Calculated properties

At the HSE06 hybrid DFT level, Ca4Mg4SnGe3 [I4mm] shows a transverse speed of sound in a polycrystal of 3.299 km/s and an elastic Debye temperature of 371.5 K.
According to DFT (PBEsol), CaMg₂Se₃ [Immm] has a transverse speed of sound in a polycrystal of 3.030 km/s and an elastic Debye temperature of 357.0 K.
At the PBE0 level, Al3B2As5 [Imm2] shows a transverse speed of sound in a polycrystal of 3.888 km/s and an elastic Debye temperature of 481.6 K.
According to DFT (PBEsol), SrCaCdAsSb [Cmc2₁] has a transverse speed of sound in a polycrystal of 2.182 km/s and an elastic Debye temperature of 236.4 K.